We ran PBE+D3(BJ) on WTi2ReS8 (space group P-6m2, hexagonal) (under biaxial strain of +1.6% in the (0001) plane, other dimensions fixed) and found that its average nearest-neighbor distance is 2.419 Å, its shortest Ti–neighbor distance in the first coordination shell is 2.416 Å and its longest Ti bond length in the first coordination shell is 2.432 Å.